Computed values

compound  symmetry  case  functional  remark  rough share of the projected density of states at the Fermi level (on Si) [%]  rough share of the projected density of states at the Fermi level (on Rh) [%]
Rh2Si  Pnma, No. 62  randomly distributed Rh_Si substitutional defects, c = 6.2/100 per lattice site, or 19% relative to Si sites only  r2SCAN on PBEsol geometries  the perfect host distorts too  0.0  100